DFT results

hybrid DFT (HSE06) run on 3C-silicon carbide, vanadium at the Si position, charge state +1 (remark: from a small supercell, whose images affect the defect strongly) finished: on-site force constant of V (in any direction) = 28.5 eV/Å²
hybrid DFT (HSE06) run on zinc-blende AlAs (F-43m), V on Al's site, neutral, 2 unpaired electrons finished: on-site force constant of V (in any direction) = 11.4 eV/Å²